DFT results

[r2SCAN+D4] Pt5Te7 (space group #156): calculated bandgap = 0.0 eV
[HSE06+D3] AlCdMgLiTe4 (space group #82): calculated bandgap = 2.7 eV
[r2SCANh] Ga7In6CuAg14O28 (space group #147): calculated bandgap = 1.3 eV
[hybrid DFT (HSE06)] Ag3LaSb2S6 (space group #146): calculated bandgap = 2.0 eV
[evGW0] Ga2BeGeAs4 (space group #121): calculated bandgap = 1.6 eV
[r2SCAN+U] Li16Ni4MoO32P7 (space group #1): calculated bandgap = 1.6 eV
[hybrid DFT (HSE06)] Sn6MnAgO16 (space group #47): calculated bandgap = 0.0 eV
[HSEsol] ZnPm31N31S (space group #8) (remark: 4f levels left out): calculated bandgap = 0.9 eV
[DFT (r2SCAN)] TiThN2 (space group #63): calculated bandgap = 0.0 eV
[hybrid DFT (HSE06)] Hf3GeN (space group #63): calculated bandgap = 0.0 eV
[hybrid DFT (HSE06)] CrMn7Co8S16 (space group #3): calculated bandgap = 1.3 eV
[r2SCAN0] Ca3B2O6 (space group #167): calculated bandgap = 7.9 eV
[hybrid DFT (HSE06)] Mo5ULi12O24 (space group #1): calculated bandgap = 4.0 eV
[r2SCANh] Zn8Cd15Mg8PbO32 (space group #12): calculated bandgap = 1.5 eV
[hybrid DFT (HSE06)] Cu3SbS3 (space group P213): calculated bandgap = 2.2 eV [measured: Cu3SbS3 (phase not stated): band gap = 1.83 eV (approximate value)]
[hybrid DFT (HSE06)] Be2Sr2O3Te (space group #174): calculated bandgap = 3.5 eV
[hybrid DFT (HSE06)] Mn15TlS15Cl (space group #160): calculated bandgap = 1.2 eV
[hybrid DFT (HSE06)] TaZnCuTe4 (space group #23): calculated bandgap = 1.8 eV
[hybrid DFT (HSE06)] CaThP2O8 (space group #62): calculated bandgap = 7.2 eV
[r2SCAN+rVV10] Cs3Li2CuTe3 (space group Cmme): calculated bandgap = 1.6 eV
[hybrid DFT (HSE06)] ScCuBaTe3 (space group #63): calculated bandgap = 0.9 eV
[hybrid DFT (HSE06)] CsMgAlTe3 (space group C2/c): calculated bandgap = 2.9 eV
[DFT (r2SCAN)] Cu23Yb6 (space group #225): calculated bandgap = 0.0 eV
[DD-RSH-CAM with spin-orbit coupling] LiBiS2 (space group R-3m): calculated bandgap = 1.4 eV
[hybrid DFT (HSE06)] TlBa6Lu2Ta3O18 (space group C2/m): calculated bandgap = 4.3 eV
[DFT (r2SCAN)] Ba6ZnAl9 (space group P3m1): calculated bandgap = 0.0 eV
[DFT (r2SCAN)] CsIr4Al2As2 (space group P4/mmm): calculated bandgap = 0.0 eV
[hybrid DFT (HSE06)] ordered GeTe0.5Se0.5 (space group #26): calculated bandgap = 1.0 eV
[DFT (r2SCAN)] Ag2SiSeS2 (space group #36): calculated bandgap = 1.5 eV
[DFT (PBEsol)] NaBi2 (space group Immm): calculated bandgap = 0.0 eV
[hybrid DFT (HSE06)] AlLiSi2As4 (space group #7): calculated bandgap = 1.8 eV
[DD-r2SCANH with spin-orbit coupling] zinc-blende GaAs (space group #216): calculated bandgap = 1.2 eV [measured: band gap = 1.42 eV (cubic, direct)]